HSE06-D3//r2SCAN+rVV10 predicts that MoCl5 adsorbed on H-terminated 4H-SiC(0001), with one H on each top Si atom (molecular adsorption, coverage 1.02 nm⁻²) (remark: not checked against measurements; the gap nearly closes, so it's sensitive to the cell and method) has an adsorption energy (negative if bound) of -0.57 eV.
r2SCAN meta-GGA gives a Ga atom (bonded to 5 O; 3.93 Å from the defect) at an O vacancy (charge +2; the missing O was bonded to 2 Ga and 1 Zn; nearest metals Ga at 1.7 Å, Ga at 2.3 Å, Zn at 2.5 Å, Ga at 3.4 Å and Zn at 3.7 Å) in In-Ga-Zn oxide (amorphous, 2:3:1 metal atomic ratio) (remark: not checked against measurements; a learned potential made the glass; includes a lasting rearrangement of the glass; without the cell's charged background, about 0.2 eV higher per unit of positive charge; with the core hole its sign may differ) an initial-state Ga 1s binding-energy shift (relative to its element's mean in the defect-free film) of -0.41 eV and an initial-state Ga 1s binding-energy shift (relative to the same atom without the defect) of 0.06 eV.